First-principles data

r2SCAN meta-GGA predicts that K2 Np1 O6 Pr1 in Fm-3m, no. 225 (remark: 4f levels left out) has an energy above the ground-state hull of 32 meV/atom and a ρ of 5.46 g cm⁻³.
r2SCAN meta-GGA predicts that Au3 P11 in Cm, no. 8 has an effective hole mass along a direction tilted 8° from the c axis of 0.15 mₑ, a hole effective mass along b of 0.42 mₑ and a hole effective mass at 8 degrees from the direction perpendicular to the bc plane of 0.74 mₑ.
r2SCAN meta-GGA predicts that MgPtCuGa in F-43m has a lightness in the CIE L*a*b* color space of 75, a CIELAB a* of 28, a color parameter b* of 8 and a chroma (C*ab) of 29.
r2SCAN meta-GGA predicts that orthorhombic Naples yellow in Ima2, no. 46 has a me* (DOS) of 1.3 mₑ, a NC (300 K) of 3.8e+19 cm⁻³, a gap to the next-higher conduction band of 0.55 eV, a hole eff. mass of 3.1 mₑ, an effective hole mass for density of states calculations of 5.8 mₑ and a VB effective density of states at 300 K of 3.5e+20 cm⁻³.
r2SCAN meta-GGA predicts that Hf2PdSi2 in C2/m has a cell volume per atom of 17 A^3/atom.
r2SCAN meta-GGA gives Sr4Ir in I41/amd an average partial charge on strontium by Bader partitioning of 0.76 e and an average partial charge on iridium by Bader partitioning of -3.01 e.
r2SCAN meta-GGA predicts that Y5ScPd6 in Immm has a reflectance at a wavelength of 450 nm of 35 %, a reflectance at a wavelength of 550 nm of 48 %, a reflectance at a wavelength of 633 nm of 61 % and a reflectance at a wavelength of 650 nm of 62 %.
r2SCAN meta-GGA predicts that Ag2 Al1 In1 Sr1 in Imm2, no. 44 has a Drude plasma energy ħΩ_p of 5.17 eV, a root mean square (RMS) electron velocity on the Fermi surface of 8.13 ×10⁵ m/s, a product of electrical resistivity ρ and carrier mean free path λ of 16.1 ×10⁻¹⁶ Ω m², a lowest plasma frequency ωp of 4.78 eV, an ωp,max of 5.38 eV and a product of bulk resistivity and mean free path (ρ0λ) along the optimal axis of 14.8 ×10⁻¹⁶ Ω m².
r2SCAN meta-GGA gives K3Ag in Fm-3m a reflectance at a wavelength of 450 nm of 51 %, a reflectance at a wavelength of 550 nm of 58 %, a reflectance at a wavelength of 633 nm of 79 % and a reflectance at a wavelength of 650 nm of 80 %.
r²SCAN+rVV10 gives Ag1 Cs1 Te3 U1 in Cmcm, no. 63 an average partial charge on cesium by Bader partitioning of 0.77 e, an average partial charge on silver by Bader partitioning of 0.02 e, an average partial charge on uranium by Bader partitioning of 1.79 e and an average partial charge on tellurium by Bader partitioning of -0.86 e.
r2SCAN meta-GGA predicts that YMg2Si2 in P4/mmm has a ⟨ε2^inter⟩ (800–2500 nm) of 22.
r2SCAN meta-GGA gives Ga5 Sn1 Sr5 in P-6m2, no. 187 a NN Ga–Ga separation of 2.65 Å, a minimum strontium–gallium bond distance d_min of 3.28 Å and a minimum strontium–tin bond distance d_min of 3.33 Å.
r2SCAN meta-GGA gives CaTeO4 in I41/a an elastic tensor component C16 of -18.4 GPa.
r2SCAN meta-GGA gives Al1 Cu1 Zn2 in Pmmn, no. 59 a Re εr at 633 nm wavelength of -7.7 and an imaginary part of the relative permittivity at 633 nm of 47.
r2SCAN meta-GGA predicts that Ir1 Sn1 Y1 in Pnma, no. 62 has a reflectance at a wavelength of 450 nm of 46 %, a reflectance at a wavelength of 550 nm of 43 %, a reflectance at a wavelength of 633 nm of 42 % and a reflectance at a wavelength of 650 nm of 43 %.
r2SCAN meta-GGA gives Al4 Au3 Ba2 Ge1 in P-4m2, no. 115 an average partial charge on barium by Bader partitioning of 1.25 e, an average partial charge on gold by Bader partitioning of -2.24 e, an average partial charge on aluminum by Bader partitioning of 1.38 e and an average partial charge on germanium by Bader partitioning of -1.26 e.